compound; space group; method; result
KNa2Tl3I6; #12; r2SCAN+rVV10; "energy above hull 23 meV/atom; cohesive energy 2.69 eV/atom; density 5.16 g/cm³; formation energy with spin-orbit coupling -1.062 eV/atom"
Y3ZnTe; #12; r2SCAN+rVV10; net magnetic moment 0.0 μB/atom
LaUMoO6; #163; hybrid DFT (HSE06); theoretical band gap 1.6 eV
KH3As4O12; #1; r2SCAN shifted to the HSE06 gap; "refractive index at 589 nm (at 39° from a) 1.69; refractive index at 589 nm (at 47° from b) 1.71; refractive index at 589 nm (at 35° from c) 1.72"